Computed values

Calculations on the perovskite compound LaLuO3 ((001) layer biaxially strained by -2%, P21/m space group, pseudocubic a axis no longer than b) with DFT (PBEsol) (remark: the same calculation in r2SCAN+rVV10 missed its lab check; r2SCAN+rVV10 missed a lab check of how strain shifts anatase's soft mode) yield a soft-mode frequency along a of 133 cm-1, a soft-mode frequency along b of 71 cm-1, a soft-mode frequency along c of 74 cm-1, a soft-mode share of the ionic permittivity along a of 0.19, a soft-mode share of the ionic permittivity along b of 0.24 and a soft-mode share of the ionic permittivity along c of 0.17.

Calculations on an acetylacetonate (acac) adlayer on Al/Rh-terminated RhAl(110) (1.01 nm² cell, acac: acetylacetonate) with rev-vdW-DF2 (remark: not checked against measurements) yield a mean formation energy per adsorbate (1.0 per nm², against CH4(g), H2O(g) and H2(g)) of 4.30 eV, a mean formation energy per adsorbate (2.0 per nm², against CH4(g), H2O(g) and H2(g)) of 4.16 eV, a mean formation energy per adsorbate (3.0 per nm², against CH4(g), H2O(g) and H2(g)) of 4.22 eV and a mean formation energy per adsorbate (4.0 per nm², against CH4(g), H2O(g) and H2(g)) of 4.47 eV.

With r2SCAN+rVV10//rev-vdW-DF2, we obtain for the reaction Si2H6* → SiH3SiH2* + H* on Si-terminated CoSi2(111) precovered with 6.3 CH2CHCH2 per nm² (1.12 nm² cell) (remark: the same calculation in rev-vdW-DF2 missed its lab check on clean surfaces' barriers; the surface itself rearranges; the layer rearranges into a higher form than its reference, and a lower one may exist; the search may have missed a lower arrangement of the layer; the barrier may be too low, as DFT didn't follow the whole path; a lower path may have been missed) a reverse activation barrier from the separately adsorbed products of 1.58 eV.

With ωB97M-V//r2SCAN+rVV10, we obtain for an inhibitor layer of CF3COOH (bound by CF3COOH + OH* → C2O2F3* + H2O) on amorphous HfO2 surface with an OH density of 6.7 nm⁻² (1.19 nm² supercell) (remark: r2SCAN+rVV10 missed its lab check on layers' densities and losses; one patch of a glass that a learned potential made) a saturation coverage (until sites run out or further molecules gain over 1.0 eV less than the first) of 4.2 molecules per nm².

With binary-encounter-Bethe (BEB) theory on Hartree-Fock orbitals with an ωB97M-V threshold, we obtain for gaseous WOF (name: fluorooxotungsten) (remark: not checked against measurements; Hartree-Fock's electronic state may differ from DFT's) a total electron-impact ionization cross section at 70 eV of 6.48 Å², a total electron-impact ionization cross section at 100 eV of 6.60 Å², a total electron-impact ionization cross section at 200 eV of 5.68 Å², a total electron-impact ionization cross section at 500 eV of 3.58 Å² and a total electron-impact ionization cross section at 1000 eV of 2.24 Å².

Calculations on tetragonal Hf0.75Zr0.25O2 (P42/nmc) (fully relaxed Hf24Zr8O64 supercell, one special quasi-random structure) with r2SCAN+rVV10 (remark: not checked against measurements) yield a mean optical permittivity of 4.85.

Calculations on LiNbO3 (lithium metaniobate) (space group R3c) (LiNbO3 structure, sheared on the (01-12) plane in the [01-1-1] direction, all other stresses zero) with DFT (PBEsol) yield a true shear stress (at 14.9% shear strain) of 9.36 GPa, a true shear stress (at 15.4% shear strain) of 9.41 GPa, a true shear stress (at 15.8% shear strain) of 9.41 GPa and a true shear stress (at 16.2% shear strain) of 9.19 GPa.

Calculations on SiCl4 adsorbed on fluorinated rutile SnO2(110), with 4.7 terminal F and 4.7 bridging F per nm² (coverage 0.78 per nm², intact) with ωB97M-V//r2SCAN+rVV10 (remark: not checked against measurements; depends on the slab's thickness; at best metastable, as a reacted form is lower in r2SCAN+rVV10) yield an adsorption energy (negative if bound) of -0.46 eV.

Calculations on ferroelectric orthorhombic (Pca2_1) Hf0.5Zr0.5O2(001) sandwiched between CoSi2(110) electrodes under short-circuit conditions (8 cation planes thick, ordered alloy, fluorite-type CoSi2 strained to fit the film, abrupt single-domain model, polarization counted from cubic fluorite, at the interface that the polarization points away from) with r2SCAN+rVV10 (remark: not checked against measurements) yield an areal density of contacts from the film's Zr to the electrode's Si of 7.6 per nm², a shortest length of contacts from the film's Zr to the electrode's Si of 2.92 Å, a mean length of contacts from the film's Zr to the electrode's Si of 3.15 Å, an areal density of contacts from the film's Hf to the electrode's Co of 1.3 per nm², a shortest length of contacts from the film's Hf to the electrode's Co of 3.55 Å and a mean length of contacts from the film's Hf to the electrode's Co of 3.55 Å.

Calculations on [CrCl2(H2O)3](aq) (square pyramidal, quintet) with B3LYP-D4/C-PCM with no outer waters yield a bond length from Cr to Cl of 2.376 Å, a shortest bond length from Cr to water of 2.085 Å and a longest bond length from Cr to water of 2.395 Å.

Calculations on a shorted capacitor of wurtzite AlN (0001) between RuAl(110) electrodes (8 cation planes thick, CsCl-type RuAl strained to fit the film, abrupt single-domain model) with r2SCAN+rVV10 (remark: not checked against measurements; the electrode is strained by up to 6.2%; an electrode reconstructed) yield an out-of-plane zero-field polarization of the structure in the film's middle (counted from the layered hexagonal structure) of 136.2 μC/cm², an electric displacement field in the film's middle of 137.0 μC/cm² and an out-of-plane strain in the film's middle (relative to the bulk at the same in-plane lattice) of 0.1 %.

With r2SCAN-D4//PBE0-D3(BJ), we obtain for the gas-phase reaction Hf(OEt)4 + H2S → Hf(OEt)3(SH) + EtOH (remark: not checked against measurements) a reaction enthalpy at 298 K of 31.9 kJ/mol.

With PBEsol on HSE06 geometries, we obtain for an interstitial Tc atom in Si (elemental silicon) (charge 0, spin 1/2, about D2d symmetry, nucleus: Si with 4 Si at 2.36 Å, 5.93 Å from the atom with the most spin, mean of 8 alike) (remark: not a gapped ground state in this method; sensitive to the k-mesh; the isotropic part lacks core polarization) an isotropic ²⁹Si hyperfine coupling a of -7.66 MHz and an axial ²⁹Si hyperfine coupling b (A∥ = a + 2b) of -0.43 MHz.

With ωB97X-D3(BJ), we obtain for the transition state for gas-phase ligand exchange between Ga(CH3)3 and SiH2Cl2 to give Ga(CH3)2Cl and SiH2ClCH3 (reaction path with spin multiplicity 1) a Ga-C distance (breaking bond) of 2.24 Å, a Ga-C Mayer bond order (breaking bond) of 0.39, a Si-Cl distance (breaking bond) of 2.31 Å, a Si-Cl Mayer bond order (breaking bond) of 0.68, a Ga-Cl distance (forming bond) of 2.33 Å and a Ga-Cl Mayer bond order (forming bond) of 0.54.

With LAK on r2SCAN geometries, we obtain for an O atom (bonded to 2 Ga and 1 Zn; 1.97 Å from the defect) at interstitial H (charge -1; as a hydroxyl; nearest metals Zn at 2.4 Å, Ga at 2.4 Å, Ga at 2.5 Å, In at 2.7 Å and Zn at 2.7 Å) in a-InGaZnO4 (cooling rate 270 K/ps) (remark: such values missed their lab check; a learned potential made the glass; the structure isn't a minimum in HSE06; it may ionize in a larger cell; metals trap two of the electrons, and in HSE06 such forms are almost never as stable as charge +1) a quadrupole coupling C_Q of ¹⁷O of 4.69 MHz.

Calculations on In(NMe2)3 adsorbed on bare β-Ga2O3(010) (0.73 intact molecules per nm²) with r2SCAN+rVV10 (remark: the surface is metastable, as it has a lower form) yield a deformation energy of the surface of 1.99 eV, a deformation energy of the adsorbate of 1.82 eV, an interaction energy of the deformed adsorbate and surface of -9.86 eV and a nonlocal dispersion term of the adsorption energy of -0.94 eV.